r²SCAN predicts that TiNbMoCu (space group Pmmm) (+1.5% biaxial strain in the (001) plane) has a calculated bandgap of 0.00 eV. HSE06 gives NaLi2AcP2 (space group P-3m1) (uniaxially strained by -0.8% along [0001]) a calculated bandgap of 1.48 eV.